Computed values

compound; system; theory; remark; result
gaseous SiMe3(nBu); name: butyltrimethylsilane; ωB97M-V without VV10//ωB97X-D3(BJ); -; total dipole moment 0.08 D
vitreous ZrO2; one Kr atom, solute at rest in its lowest-energy site in one amorphous cell, centred 2.2 Å from the nearest atom of the solute-free host, minimum solute–host separation r(Kr–O) = 2.64 Å; r2SCAN+rVV10; a learned potential made the glass; "highest harmonic eigenfrequency of the guest with the glass immobilised 200 cm-1; guest harm. vib. freq. (2nd highest, glass fixed) 150 cm-1; rigid-host harmonic frequency ω of guest mode 3 (in descending order of frequency) 100 cm-1"
gaseous SnMe3(NHMe); name: trimethyl(methylamido)tin; r2SCAN-D4//ωB97X-D3(BJ); not checked against measurements; "VIE 7.79 eV; adiabatic IP 7.20 eV"
α-cristobalite SiO2(101) slab terminated by 4.9 single Si–OH groups per nm² of surface; etch step (*O)3SiCl + H2O(g) → (*O)3Si(OH) + HCl(g) (H2O replacing Cl), 1.63 nm² surface cell; transition-state theory on rev-vdW-DF2//r2SCAN+rVV10; "r2SCAN+rVV10 missed its lab check on barriers; a higher saddle may lie on the way"; "base-10 logarithm of the reaction rate in s⁻¹ per unoccupied site, starting from the gaseous reactant at 1 Torr and 25 °C -4.5; base-10 logarithm of the reaction rate in s⁻¹ per unoccupied site, starting from the gaseous reactant at 1 Torr and 250 °C -1.9; base-10 logarithm of the reaction rate in s⁻¹ per unoccupied site, starting from the gaseous reactant at 1 Torr and 600 °C -0.5; common logarithm of the rate coefficient in s⁻¹ for crossing the barrier from the adsorbed state at 25 °C -4.4; common logarithm of the rate coefficient in s⁻¹ for crossing the barrier from the adsorbed state at 250 °C 2.6; common logarithm of the rate coefficient in s⁻¹ for crossing the barrier from the adsorbed state at 600 °C 6.4"